Within r2SCAN+rVV10, the band of the antisymmetric deformation of CH3 bonded to Si (6 modes per cell) at the reacting site before the step O-SiMe3* + ZrCl4 → O-ZrCl3* + SiMe3Cl (earlier: SiMe3(NMe2) binds at O-H and loses NMe2 as HNMe2) on α-cristobalite SiO2(101) with 4.9 single silanols per nm² (1.6 nm² cell) (remark: such values missed their lab check in r2SCAN+rVV10) is found to have a harmonic wavenumber of the lowest mode in the band of 1434 cm-1, a highest harmonic frequency in the band of 1465 cm-1, a band position in the harmonic approximation with the electric vector perpendicular to the surface of 1460 cm-1 and a harmonic wavenumber for an electric field parallel to the surface of 1448 cm-1.